DFT results

At the HSE level, tantalum(III) nitride [P-62m, no. 189] (r²SCAN geometry) shows a ballistic-limit conductance per cross-sectional area, current crossing the (0001) plane of 0.162 ×10¹⁵ S/m², a ballistic-limit conductance per cross-sectional area, current crossing the (10-10) plane of 0.187 ×10¹⁵ S/m², a ballistic-limit conductance per cross-sectional area, current crossing the (11-20) plane of 0.195 ×10¹⁵ S/m² and a ballistic-limit conductance per cross-sectional area, current crossing the (10-11) plane of 0.188 ×10¹⁵ S/m². At the r²SCAN+rVV10 level, Al:Hf0.5Zr0.5O2 in the antipolar Pbca phase, 6.25 cation% Al, with compensating V_O on 1.56% of O sites (in-plane lattice fixed to the polar phase's (111) plane at +1% biaxial strain, most stable orientation of this phase, one Hf15Zr15Al2O63 special quasirandom structure) shows an effective coordination number (ECN) of O of 3.3 and an average first-shell bond length of O of 2.122 Å.